Simulation summary

With r²SCAN+rVV10, we obtain for a (131̄)-oriented AgAu₂In₃O₆ surface (space group C2/m) an ionization energy of 5.42 eV. With r²SCAN, we obtain for a (101̄4)-oriented In₂O₁₁Ta₄ surface (space group R3̄c) an ionization energy of 5.11 eV. Calculations on a (110)-oriented AlGaNa₂Te₄ surface (space group I4̄2m) with r²SCAN+rVV10 yield an ionization energy of 4.05 eV. With r²SCAN+rVV10, we obtain for the (101) surface of CdInF3 (space group Pnma) an ionization energy of 5.75 eV. With r²SCAN, we obtain for a (101̄2)-oriented beryllium tungstate surface (space group P3₁21) an ionization energy of 7.90 eV. With r²SCAN+rVV10, we obtain for a (110)-oriented chalcopyrite copper aluminium disulphide surface (space group I4̄2d) an ionization energy of 5.68 eV. With r²SCAN+rVV10, we obtain for the (010) surface of Al5As3Se3 (space group Pmc21) an ionization energy of 6.06 eV. With r²SCAN+rVV10, we obtain for a (100)-oriented CoGeSe surface (space group P2₁/c) (NM calculation) an ionization energy of 5.22 eV. With r²SCAN+rVV10, we obtain for a (112̄)-oriented Ac₂HfMgSe₆ surface (space group P2₁/c) an ionization energy of 5.78 eV. Calculations on a (101̄2)-oriented As₂HgO₆ surface (space group P3̄1m) with r²SCAN yield an ionization energy of 7.63 eV. With r²SCAN, we obtain for the (010) surface of Ba2Sc2O5 (space group Pbam) an ionization energy of 4.56 eV. Calculations on a (001)-oriented Cu₂K₂S₄Th surface (space group C2/m) with r²SCAN yield an ionization energy of 1.95 eV. Calculations on the (001) surface of Ba5Ru2O9(O2) (space group C2/c) with r²SCAN+rVV10 yield an ionization energy of 2.88 eV. Calculations on the (11-20) surface of InGaSe3 (space group R3m) with r²SCAN+rVV10 yield an ionization energy of 6.02 eV. Calculations on the (10-1) surface of AsS2 (space group P21) with r²SCAN+rVV10 yield an ionization energy of 5.71 eV. With r²SCAN, we obtain for a (010)-oriented Nb₇O₄₀PtTa₇W surface (space group Cm) an ionization energy of 7.58 eV. Calculations on the (0001) surface of Sr9Bi2Te6 (space group P-3m1) with r²SCAN+rVV10 yield an ionization energy of 2.19 eV. Calculations on a (110)-oriented As₂BaSn surface (space group I4/mcm) with r²SCAN yield an ionization energy of 2.26 eV. With r²SCAN, we obtain for the (11-20) surface of Li13GaNb14O28 (space group P-3) an ionization energy of 3.20 eV. With r²SCAN+rVV10, we obtain for the (100) surface of LiPd2ScTe2 (space group I-42d) an ionization energy of 4.02 eV. Calculations on a (110)-oriented Be₂MgO₈P₂ surface (space group P2₁/c) with r²SCAN yield an ionization energy of 8.50 eV. Calculations on a (0001)-oriented AsGeNi₂O₇Tl surface (space group R3̄) with r²SCAN+U yield an ionization energy of 5.75 eV. With r²SCAN+rVV10, we obtain for a (101̄0)-oriented Al₃C₃Y surface (space group P6₃/mmc) an ionization energy of 3.94 eV. Calculations on a (001)-oriented AgBa₄F₄LiNa₂Te₄ surface (space group P4̄m2) with r²SCAN+rVV10 yield an ionization energy of 3.78 eV. Calculations on a (100)-oriented X1-O₅SiTb₂ surface with r²SCAN (remark: 4f levels left out) yield an ionization energy of 5.73 eV. Calculations on a (100)-oriented CdCu₂S₂Se₂Sn surface (space group C2) with r²SCAN yield an ionization energy of 5.06 eV. Calculations on a (100)-oriented Ca₂InO₆Ta surface (space group P2₁/c) with r²SCAN yield an ionization energy of 6.00 eV. With r²SCAN+U, we obtain for a (101̄4)-oriented MgMnO₂ surface (space group R3̄m) an ionization energy of 3.94 eV. With r²SCAN, we obtain for a (100)-oriented dimagnesium silicate surface (space group Fd3̄m) an ionization energy of 7.73 eV. With r²SCAN+rVV10, we obtain for a (001)-oriented BiK₃O surface (space group C2/m) an ionization energy of 2.34 eV. With r²SCAN+rVV10, we obtain for a (0001)-oriented Cs₄O₁₂Zr₅ surface (space group R3̄m) an ionization energy of 4.16 eV. Calculations on the (110) surface of RbInTe2 (space group I4/mcm) with r²SCAN+rVV10 yield an ionization energy of 3.41 eV.